{"compound": "a-SiO2 (4.1 OH/nm²)", "system": "C atom (in a molecule with no bond to the surface; bonded to H, 2 C and Ru; one of 4 alike) of intact adsorbed tricarbonyl(1,3-cyclohexadiene)ruthenium, coverage 0.69 per nm²", "method": "r2SCAN ΔSCF on r2SCAN+rVV10 geometries", "remark": "its lab check passed, but had no case like this; one small patch, and a learned potential made the glass; the surface is metastable, as it has a lower form", "C 1s binding energy (referenced to the vacuum level of the adsorbate-free surface, calibrated to one measured line) [eV]": 289.79}